Calculated properties

WVS2Se2 (P1), As substituting for S (site 4 of 4), 1 in 8 by r²SCAN (remark: doubtful: the cell may not be fully relaxed) -> density of states within about 0.4 eV of the Fermi level 0.555 states/eV per atom
L12 TiRh3 by HISS -> density of states within about 0.4 eV of the Fermi level 0.540 states/eV per atom